First-principles data

| crystal | system | theory | remark | A_iso(²⁹Si) [MHz] | axial spin-dipolar term b of the ²⁹Si A-tensor (A∥ = a_iso + 2b) [MHz] |
|---|---|---|---|---|---|
| Si | (Si_i–Ge_Si) defect complex, charge -1, spin 1/2, about Cs symmetry, nucleus: Si with 4 Si at 2.35 to 2.37 Å, 5.24 Å from the atom with the most spin, mean of 2 alike | HSE06 | probably depends on the cell's size; sensitive to the k-mesh; rough, as it's sensitive to the k-mesh; the isotropic part lacks core polarization | -6.32 | -1.61 |